Computed values

Fe₂Rh₅Pd in I4/mmm
functional: r2SCAN meta-GGA
colour CIELAB (L*): 89
colour CIELAB (a*): -1
colour CIELAB (b*): 2
colour CIELAB (C*): 2

La₄YBi₅ in I4/m
functional: r2SCAN+rVV10
states at the Fermi level: 0.088 per eV per atom

CsPH in P1
functional: r2SCAN+rVV10
calculated band gap: 2.07 eV

CsKUF₆ in P312
functional: r2SCAN+U
calculated band gap: 2.20 eV

GaSnO₂ in R3̄m
functional: r2SCAN meta-GGA
mean Bader basin volume (Ga): 7.4 Å³
mean Bader basin volume (Sn): 20.7 Å³
mean Bader basin volume (O): 12.5 Å³

CaMg4Pt2 in P42/mnm
functional: r2SCAN meta-GGA
electrons per atom (filled shells, Pt 5d): 9.5
band centre from the Fermi level (filled shells, Pt 5d): -3.18 eV

Ca₃Ag₃In₈ in Immm
functional: r2SCAN meta-GGA
reflectance (450 nm): 66 %
reflectance (550 nm): 64 %
reflectance (633 nm): 63 %
reflectance (650 nm): 64 %

C₉H₈BrNO₂ in P1̄
functional: r2SCAN+rVV10
shear modulus: 5.4 GPa
Young's modulus: 14.3 GPa
Poisson ratio: 0.34
density: 1.91 g/cm³
hydrostatic bulk modulus: 12.9 GPa
universal anisotropy index: 8.1